Calculations on a ZrGeTe4(110) slab [#36] (7.7 Å thick film) with HSE06@PBE yield an electron affinity of 4.08 eV. With HSE06@PBE, we obtain for the (001) surface of diamond cubic Si [Fd-3m] (10.9 Å film, hydrogen-capped) an electron affinity of 3.54 eV. Calculations on the (010) surface of YNbO4 [Imm2] (6.6 Å film) with r2SCAN meta-GGA yield an electron affinity of 2.31 eV. Calculations on a nanosheet of GeP [#12] (2L) with PBE+D3 yield an electron affinity of 4.42 eV. With GGA-PBE, we obtain for a sheet of WSSe [P-3m1] (2 layers) an electron affinity of 3.39 eV. Calculations on a nanosheet of BiSbTe3 [#160] (2L) with DFT-LDA yield an electron affinity of 4.64 eV. With HSE06@PBE, we obtain for a Cs2ZrF6(10-10) slab [#164] (16.1 Å thick film) an electron affinity of 0.54 eV. Calculations on a nanosheet of SiC [#187] (2L) with HSE06@PBE (remark: doubtful) yield an electron affinity of 2.41 eV. Experiment gives SiC (phase not stated) an electron affinity of 4 eV.